First-principles data

*MoOCl4 → *MoOCl3 + *Cl on Mo(110) predosed with oxygen to 5.3 atoms nm⁻², 1.12 nm² cell by rev-vdW-DF2 (remark: the layer rearranges into a higher form than its reference, and a lower one may exist) -> Mo-Cl distance in the transition state (breaking bond) 2.85 Å, magnitude of the transition state's imaginary frequency (rigid slab) 24 cm-1, net Bader charge on the adsorbate in the transition state -2.08 e, zero-point correction to the forward barrier 0.00 eV
MoOCl4* → MoOCl3* + Cl* on Si-terminated tetragonal MoSi2(112) with 16.9 preadsorbed Si atoms/nm², 1.24 nm² cell by rev-vdW-DF2 (remark: the layer has a lower arrangement that the search missed; the saddle has no imaginary mode on a rigid slab; the surface itself rearranges; counts from the reactant's rearranged layer; the saddle is mainly another motion than the bond's breaking) -> Mo-Cl distance in the transition state (breaking bond) 3.98 Å, net Bader charge on the adsorbate in the transition state -1.90 e, zero-point correction to the forward barrier -0.01 eV
dissociation of adsorbed MoCl2 into adsorbed MoCl and Cl on Mo/N-terminated β-Mo2N(001) by rev-vdW-DF2 -> Mo-Cl distance in the transition state (breaking bond) 3.13 Å, magnitude of the transition state's imaginary frequency (rigid slab) 97 cm-1, net Bader charge on the adsorbate in the transition state -0.79 e, zero-point correction to the forward barrier -0.02 eV